At the PBEsol ΔSCF on r²SCAN+rVV10 geometries level, a C atom (bonded to 2 H and 2 C; one of 2 alike) of intact adsorbed (benzene)(1,3-cyclohexadiene)ruthenium on Mo(110)-(2×1)-O (θ = 1/2, 3-fold hollow sites) (areal coverage of 0.89 per square nanometer) (remark: its lab check passed, but had no case like this; partly dissociated, with a bond stretched by over 18%; at best metastable, as a reacted form is lower; the hole is probably overscreened in this small cell; a charge-transfer final state, so the main line may lie higher) shows a C 1s core-electron binding energy (CEBE) from EF on a scale anchored to one measured line of 285.04 eV.